{"formula": "NbTe₄(100) [P4/mcc] on a SnO₂(110) [P4₂/mnm] substrate", "xc": "r²SCAN+rVV10", "remark": "this method failed a lab check: work of separation", "separation work [J m⁻²]": 0.65}
{"formula": "ZrGe₂(010) [Cmcm] on a Bi₂S₃(100) [Pnma] substrate", "xc": "r²SCAN+rVV10", "remark": "this method failed a lab check: work of separation", "separation work [J m⁻²]": 1.30}